Simulation summary

## Sr4As3 [Pbam]
r2SCAN+rVV10 results
K/μ: 1.57
longitudinal speed of sound: 3.99 km/s
transverse elastic wave velocity vt: 2.34 km/s
average speed of sound: 2.60 km/s
θD: 248 K
κL,min: 0.50 W/m·K

## Ca5MgNi4 [C2/m]
r²SCAN results
remark: metallic, and in good metals electrons carry most of the heat
K/μ: 2.29
longitudinal speed of sound: 4.05 km/s
transverse elastic wave velocity vt: 2.13 km/s
average speed of sound: 2.38 km/s
θD: 242 K
κL,min: 0.54 W/m·K

## As4HfPd4Zr2 [Pm]
r²SCAN results
remark: metallic, and in good metals electrons carry most of the heat
K/μ: 2.41
longitudinal speed of sound: 4.80 km/s
transverse elastic wave velocity vt: 2.48 km/s
average speed of sound: 2.78 km/s
θD: 315 K
κL,min: 0.79 W/m·K

## InSZr3 [Cmcm]
r²SCAN results
remark: metallic, and in good metals electrons carry most of the heat
K/μ: 2.34
longitudinal speed of sound: 5.32 km/s
transverse elastic wave velocity vt: 2.78 km/s
average speed of sound: 3.11 km/s
θD: 335 K
κL,min: 0.79 W/m·K

## CdGeTe4Tl2 [I-42m]
r2SCAN+rVV10 results
K/μ: 2.03
longitudinal speed of sound: 2.50 km/s
transverse elastic wave velocity vt: 1.36 km/s
average speed of sound: 1.52 km/s
θD: 143 K
κL,min: 0.29 W/m·K

## FeTe8Ti4 [C2/m]
r2SCAN+rVV10 results
remark: metallic, and in good metals electrons carry most of the heat
K/μ: 1.52
longitudinal speed of sound: 3.66 km/s
transverse elastic wave velocity vt: 2.17 km/s
average speed of sound: 2.40 km/s
θD: 244 K
κL,min: 0.52 W/m·K

## MnO6TaW [P42nm]
r2SCAN+U results
K/μ: 2.24
longitudinal speed of sound: 6.20 km/s
transverse elastic wave velocity vt: 3.28 km/s
average speed of sound: 3.67 km/s
θD: 481 K
κL,min: 1.4 W/m·K

## Ca2GaGe3Zn4 [P-4m2]
r²SCAN results
remark: metallic, and in good metals electrons carry most of the heat
K/μ: 2.43
longitudinal speed of sound: 4.41 km/s
transverse elastic wave velocity vt: 2.27 km/s
average speed of sound: 2.55 km/s
θD: 285 K
κL,min: 0.70 W/m·K

## Sr5P4 [Cmce]
r2SCAN+rVV10 results
K/μ: 1.64
longitudinal speed of sound: 4.77 km/s
transverse elastic wave velocity vt: 2.77 km/s
average speed of sound: 3.07 km/s
θD: 303 K
κL,min: 0.63 W/m·K

## Co2O7Sc2 [I41/a]
r2SCAN+U results
K/μ: 2.07
longitudinal speed of sound: 8.69 km/s
transverse elastic wave velocity vt: 4.70 km/s
average speed of sound: 5.25 km/s
θD: 733 K
κL,min: 2.2 W/m·K

## BaInSb [Pnma]
r2SCAN+rVV10 results
remark: metallic, and in good metals electrons carry most of the heat
K/μ: 1.77
longitudinal speed of sound: 3.16 km/s
transverse elastic wave velocity vt: 1.79 km/s
average speed of sound: 1.99 km/s
θD: 179 K
κL,min: 0.34 W/m·K

## BV2 [I4/mcm]
r²SCAN results
remark: metallic, and in good metals electrons carry most of the heat
K/μ: 1.23
longitudinal speed of sound: 9.42 km/s
transverse elastic wave velocity vt: 5.89 km/s
average speed of sound: 6.49 km/s
θD: 885 K
κL,min: 2.5 W/m·K

## BiP2Sn [R-3m]
r²SCAN results
remark: metallic, and in good metals electrons carry most of the heat
K/μ: 1.88
longitudinal speed of sound: 4.34 km/s
transverse elastic wave velocity vt: 2.42 km/s
average speed of sound: 2.70 km/s
θD: 283 K
κL,min: 0.63 W/m·K

## Ir2RhTi3 [Cmmm]
r²SCAN results
remark: metallic, and in good metals electrons carry most of the heat
K/μ: 2.97
longitudinal speed of sound: 5.34 km/s
transverse elastic wave velocity vt: 2.57 km/s
average speed of sound: 2.89 km/s
θD: 351 K
κL,min: 0.97 W/m·K

## BaRh3Si2 [Imma]
r²SCAN results
remark: metallic, and in good metals electrons carry most of the heat
K/μ: 1.92
longitudinal speed of sound: 5.53 km/s
transverse elastic wave velocity vt: 3.07 km/s
average speed of sound: 3.42 km/s
θD: 394 K
κL,min: 0.98 W/m·K

## Ca2In3Pd2 [C2/m]
r²SCAN results
remark: metallic, and in good metals electrons carry most of the heat
K/μ: 2.19
longitudinal speed of sound: 3.99 km/s
transverse elastic wave velocity vt: 2.13 km/s
average speed of sound: 2.38 km/s
θD: 249 K
κL,min: 0.57 W/m·K

## Ag3As3In2O12 [C2/c]
r²SCAN results
K/μ: 2.74
longitudinal speed of sound: 4.70 km/s
transverse elastic wave velocity vt: 2.33 km/s
average speed of sound: 2.62 km/s
θD: 328 K
κL,min: 0.92 W/m·K

## GeIrRhZn [F-43m]
r²SCAN results
remark: metallic, and in good metals electrons carry most of the heat
K/μ: 3.91
longitudinal speed of sound: 4.78 km/s
transverse elastic wave velocity vt: 2.09 km/s
average speed of sound: 2.36 km/s
θD: 294 K
κL,min: 0.87 W/m·K

## MoO8P2 [C2/m]
r2SCAN+rVV10 results
K/μ: 1.47
longitudinal speed of sound: 5.84 km/s
transverse elastic wave velocity vt: 3.49 km/s
average speed of sound: 3.86 km/s
θD: 503 K
κL,min: 1.4 W/m·K

## BaLi2Si [Pmmn]
r²SCAN results
remark: metallic, and in good metals electrons carry most of the heat
K/μ: 1.72
longitudinal speed of sound: 4.07 km/s
transverse elastic wave velocity vt: 2.33 km/s
average speed of sound: 2.59 km/s
θD: 265 K
κL,min: 0.57 W/m·K

## Ba3PtSe2 [Immm]
r2SCAN+rVV10 results
K/μ: 1.82
longitudinal speed of sound: 3.41 km/s
transverse elastic wave velocity vt: 1.92 km/s
average speed of sound: 2.14 km/s
θD: 195 K
κL,min: 0.38 W/m·K

## Sr3IrC4 [C2/m]
r²SCAN results
remark: metallic, and in good metals electrons carry most of the heat
K/μ: 2.41
longitudinal speed of sound: 4.09 km/s
transverse elastic wave velocity vt: 2.11 km/s
average speed of sound: 2.37 km/s
θD: 264 K
κL,min: 0.65 W/m·K

## β-diiron trioxide
r2SCAN+U results
K/μ: 2.42
longitudinal speed of sound: 7.85 km/s
transverse elastic wave velocity vt: 4.05 km/s
average speed of sound: 4.53 km/s
θD: 617 K
κL,min: 1.9 W/m·K
expt.: Fe2O3 (R-3c): longitudinal speed of sound 7.91 km/s (298 K), transverse speed of sound 4.16 km/s (298 K); Fe2O3 (hematite, R-3c): Debye temperature 660 K (from elastic constants)

## TmNiAl [P-62m]
r²SCAN results
remark: metallic, and in good metals electrons carry most of the heat
K/μ: 2.82
longitudinal speed of sound: 4.38 km/s
transverse elastic wave velocity vt: 2.15 km/s
average speed of sound: 2.41 km/s
θD: 278 K
κL,min: 0.72 W/m·K